Calculated properties

Formula & Symmetry & Case & Method & Density of electronic states g(E) within roughly 0.2 eV on either side of the Fermi level [states/eV per atom] \\
\hline
CoNbP & #189 & (10-10)-oriented surface, film 10.4 angstroms in thickness & DFT-PBEsol & 1.155 \\